First-principles data

Task: estimate the GGA-PBEsol result for the band of the Si-O stretch of OH bonded to Si (mixed with the bend of OH bonded to Si; motion of the slab's own bonds; the lower in wavenumber of 2 such; one mode per cell) at the reacting site before the step O-MoCl4* + H2O → O-MoCl3(OH)* + HCl (earlier: MoCl5 binds at O-H and loses Cl as HCl) on α-cristobalite SiO2(101) with a single-silanol density of 4.9 nm⁻² (1.6 nm² cell) (remark: not checked against measurements).
Answer: infrared intensity (per cell, field normal to the surface) 31 km/mol

Q: What does LDA give for a parallel bilayer of Bi2SeTe2 in AbCaB CaBcA stacking (sites lettered from the bottom, anions in capitals) (remark: not checked against measurements)?
A: The valence band maximum relative to the vacuum above is -5.227 eV and the conduction band minimum relative to the vacuum above is -4.799 eV.

Task: estimate the HSE result for C on Si's site next to Te on Si's site in diamond cubic Si in Fd-3m (charge +1, spin 1/2, about C3v symmetry, nucleus: Si with 4 Si at 2.34 to 2.41 Å, 3.76 Å from the atom with the most spin, mean of 6 alike) (remark: sensitive to the k-mesh; the isotropic part lacks core polarization).
Answer: principal ²⁹Si hyperfine value (smallest in size) -6.65 MHz, principal ²⁹Si hyperfine value (middle in size) -7.16 MHz and principal ²⁹Si hyperfine value (largest in size) -10.1 MHz

Q: What does r²SCAN give for a Zn atom (bonded to 4 O; 3.02 Å from the defect) at an O vacancy (charge +2; the missing O was bonded to 1 In and 3 Zn; nearest metals Zn at 2.5 Å, In at 2.8 Å, Zn at 2.9 Å, Zn at 3.0 Å and Zn at 3.1 Å) in amorphous In-Zn oxide (In:Zn = 1:2) (remark: such values missed their lab check; a learned potential made the glass)?
A: The quadrupole coupling C_Q of ⁶⁷Zn is -23.6 MHz and the field-gradient asymmetry η is 0.23.

Task: estimate the HSE06 on r²SCAN geometries result for an O atom (bonded to 2 In, 1 Ga and 1 Zn; to 2 In and 1 Ga without the defect; 3.68 Å from the defect) at interstitial H (charge -1; as a hydroxyl; nearest metals Ga at 2.3 Å, Zn at 2.4 Å, In at 2.9 Å, Zn at 3.1 Å and In at 3.3 Å) in amorphous mixed oxide of indium, gallium and zinc in the atomic proportions 2:1:2 (remark: such values missed their lab check; a learned potential made the glass; the structure isn't a minimum in HSE06; metals trap two of the electrons, and in HSE06 such forms are almost never as stable as charge +1; includes a lasting rearrangement of the glass).
Answer: quadrupole coupling C_Q of ¹⁷O 3.45 MHz

Task: estimate the rev-vdW-DF2 result for the elementary step Si2H6* → 2 SiH3* over Ru(0001) in the presence of 1.9 coadsorbed acac ligands per nm² (1.59 nm² cell, acac: acetylacetonate) (remark: the barrier may be too high, as the path starts above the reactants' lowest state; an earlier saddle may be higher).
Answer: Si-Si distance in the transition state (breaking bond) 3.98 Å, magnitude of the transition state's imaginary frequency (rigid slab) 128 cm-1, net Bader charge on the adsorbate in the transition state 0.62 e and zero-point correction to the forward barrier -0.01 eV

Task: estimate the HSE06-D3(BJ)//r²SCAN+rVV10 result for the ligand transfer F* + B(CH3)3 → CH3* + BF(CH3)2, which hands CH3 to a top La atom (originally bonded to 9 F) on LaF3(0001) slab (1.33 nm² cell) (remark: r2SCAN+rVV10 missed its lab check on barriers; a higher saddle may lie on the way; a lower path may exist; the barrier may be largely the molecule's release from another site; the saddle covers only a later part of the step; the saddle covers only part of the step).
Answer: reverse barrier (from the adsorbed products) 0.38 eV

Task: estimate the LDA result for wurtzite GaN with 8.33% Cr on the cation sublattice (stress-free, one quasi-random Ga44Cr4N48 cell, lowest unconstrained path found for polarization reversal in 48 formula units) (remark: not checked against measurements).
Answer: switching barrier 113.0 meV per formula unit

Task: estimate the DD-RSH-CAM result for a Ta-on-Cd substitution in Mg3CdTe4 in P-43m, No. 215 (an ordered alloy).
Answer: lowest stable charge 0.00 e

Q: What does r²SCAN give for a Zn atom (bonded to 4 O; 2.38 Å from the defect) at interstitial H (charge +1; as a hydroxyl; nearest metals Zn at 2.4 Å, Zn at 2.4 Å, Zn at 2.7 Å, In at 2.8 Å and Ga at 2.9 Å) in amorphous InGaZnO4 of low density (5.24 g/cm³) (remark: not checked against measurements; a learned potential made the glass; includes a lasting rearrangement of the glass; without the cell's charged background, about 0.2 eV higher per unit of positive charge; with the core hole its sign may differ)?
A: The initial-state Zn 1s binding-energy shift (relative to its element's mean in the defect-free film) is -0.47 eV and the initial-state Zn 1s binding-energy shift (relative to the same atom without the defect) is -0.39 eV.

Q: What does BEEF-vdW on rev-vdW-DF2 geometries give for an ordered monolayer of the thiol C6HF5S (R-SH → RS* + ½ H2, R = pentafluorophenyl) on uncoated NiAl(110) substrate (2.89 molecules per nm², 1 per cell) (remark: this kind of calculation missed its lab check; such changes were mostly too negative)?
A: The change in work function on coating is 0.18 eV.

Task: estimate the rev-vdW-DF2 result for SiH2CH3 adsorbed on Si-terminated MnP-type RhSi(011) (axes b < a < c) precovered with 10.1 F per nm² (1.58 nm² cell) (remark: the surface itself rearranges; the layer rearranges into a lower form than its reference; an adsorbed state may be short-lived; the layer has a lower arrangement that the search missed; may include a further rebuilding of the surface).
Answer: net Bader charge on the adsorbate 0.48 e, work function change on adsorption -0.39 eV and highest harmonic wavenumber of the adsorbate 3068 cm-1

Task: estimate the r²SCAN+rVV10 result for (Li, V)-codoped AlN in the rocksalt structure (12.5% and 12.5% of cation sites, respectively) (stress-free, one quasi-random Al36Li6V6N48 cell).
Answer: effective coordination number of Al 5.8, mean bond length of Al 2.014 Å, effective coordination number of V 4.5, mean bond length of V 1.907 Å, effective coordination number of Li 5.9 and mean bond length of Li 2.104 Å

Task: estimate the PBEsol on HSE06 geometries result for a Si-on-Hf substitution neighboring a W-on-Hf substitution in baddeleyite-type hafnium(IV) oxide (charge -2, spin 1, about C1 symmetry, nucleus: W with 6 O at 2.02 to 2.24 Å, part of the defect and with the most spin) (remark: transition-metal guests' couplings missed their lab check; may be spin-contaminated; the orbital term is left out, and may be large; the isotropic part lacks core polarization).
Answer: axial ¹⁸³W hyperfine coupling b (A∥ = a + 2b) 2.82 MHz

Task: estimate the HSE06 ΔSCF on r²SCAN geometries result for an O atom (neighbours Zn at 1.86 Å (which has 3 O), Zn at 1.93 Å (4 O), Zn at 1.94 Å (4 O); 3.38 Å from the defect) at an O vacancy with one H 3.9 Å away (charge -1; as H on metal; the missing O was bonded to 2 In and 1 Zn; the metals nearest to the vacant site are Ga at 1.1 Å, Zn at 1.8 Å, Zn at 2.0 Å, In at 3.3 Å and Zn at 3.4 Å) in amorphous mixed oxide of indium, gallium and zinc in the atomic proportions 3:1:1 (remark: not checked against measurements; a learned potential made the glass; it may ionize in a larger cell; metals trap two of the electrons, and in HSE06 such forms are almost never as stable as charge +1; without the cell's charged background, about 0.2 eV higher per unit of positive charge).
Answer: core-level O 1s binding-energy shift (relative to its element's mean in the defect-free film) -0.62 eV

Task: estimate the r²SCAN ΔSCF on r²SCAN+rVV10 geometries result for a Br atom (in AlBr2; bonded to Al; accepting an H bond from O; one of 2 alike) of the adsorbed product of the step O-H* + AlBr3 → O-AlBr2* + HBr on hydroxyl-terminated α-Al2O3(0001) at a bridging OH coverage of 15.3 nm⁻² (coverage 0.73 per nm²) (remark: not checked against measurements; the product may have lower forms).
Answer: core-level Br 3d5/2 binding-energy shift (relative to Br bonded to Al in gaseous AlBr3) -3.89 eV, initial-state part of the Br 3d5/2 shift (relative to Br bonded to Al in gaseous AlBr3) -2.90 eV and final-state (screening) part of the Br 3d5/2 shift (relative to Br bonded to Al in gaseous AlBr3) -0.99 eV

Task: estimate the optB86b-vdW on r²SCAN geometries result for Sb migration by the vacancy mechanism in HfC in Fm-3m (on Hf's site, paired with a vacancy of Hf) (remark: not checked against measurements; a lower path may be missing; activation energies built on it missed their lab check).
Answer: migration barrier (in all three dimensions) 5.42 eV and top of the highest hop in which the guest moves (above the lowest guest-vacancy pair) 2.72 eV

Task: estimate the RPBE on r²SCAN geometries result for vacancy-assisted Au migration in tantalum(III) nitride in P-6m2, No. 187 (on N's site, paired with a vacancy of N, rich limits set by the pure elements or spontaneous vacancies, ignoring other compounds) (remark: the same calculation in r2SCAN missed its lab check; may not be converged with the cell's size; diffusion in real samples may be far faster).
Answer: activation energy of diffusion with equilibrium vacancies (Ta-rich) 5.13 eV and activation energy of diffusion with equilibrium vacancies (N-rich) 7.02 eV

Task: estimate the HSE result for an O vacancy with 2 N in place of 2 O beside it near the interface of amorphous Al2O3 on amorphous InGaZnO4 (2.4 Å into the amorphous InGaZnO4 from interface 1) (remark: one site in one model; involves a charge at which two N have bonded as N2 or its anion; the defect moves or rebonds away from this site; this method missed its lab check).
Answer: isotropic N-14 hyperfine coupling of the atom with the most spin (charge state +5) 25.6 MHz

Q: What does RPBE//rev-vdW-DF2 give for the reaction cyclo[C(CH3)(SiCl3)CHCHCHCH]* → (MeCp)* + SiCl3* on Si-terminated HfSi(210) (axes b < c < a)?
A: The energy of the transition state relative to the gas-phase reactant is 1.53 eV.

Q: What does r²SCAN give for a N-on-O substitution in rutile tin(IV) oxide in P42/mnm, No. 136 (net spin 0 μB at charge +5 and 1 μB at charge +4) (remark: it has rearranged away from the named sites; the same atoms are lower as another defect; an unsure charge correction; one charge would lose its carrier to a band; such energies were too low in their lab check)?
A: The vertical emission energy if radiative (electron capture at charge +5) is 0.91 eV and the vertical photoionization energy (hole release from charge +5) is 0.87 eV.

Task: estimate the r²SCAN+rVV10 result for the added Zr atom (originally bonded to 6 F) carrying 2 H (the surface has 2 F fewer) on β-ZrF4(100) with one added ZrF4 unit (1.54 nm² cell).
Answer: Bader charge of the Zr atom 2.68 e, total Bader charge of the ligands -0.95 e, outward displacement of the Zr atom -0.90 Å, length of the Zr atom's shortest bond to the surface 2.11 Å and number of the Zr atom's remaining bonds to the surface 5

Q: What does rev-vdW-DF2 give for the Si-terminated (021) surface of C49-TiSi2 containing one Ni-on-Ti point defect at a depth of 1.0 Å (axes a < c < b) (remark: this method missed its lab check on pure metals; the real surface would probably be partly covered by its own adatoms)?
A: The substitution energy (Ni taken from ferromagnetic solid Ni, Ti returned to solid Ti) is 1.27 eV and the segregation energy (from the like site 4.5 Å deep, negative if this site is favored) is -1.20 eV.

Q: What does harmonic transition-state theory on optB88-vdW//rev-vdW-DF2 give for the dissociation of adsorbed MoOCl3 into adsorbed MoCl3 and O on Al-precovered Mo(110) (14.3 Al atoms per nm²) (1.12 nm² cell) (remark: the same calculation in rev-vdW-DF2 missed its lab check on clean surfaces' barriers; it may split as it lands; may be too fast, as any rise to the separated fragments isn't counted; further bonds break past the saddle)?
A: The log10 of the forward rate constant in s⁻¹ (200 °C) is 10.3, the log10 of the forward rate constant in s⁻¹ (300 °C) is 10.7 and the log10 of the forward rate constant in s⁻¹ (400 °C) is 11.0.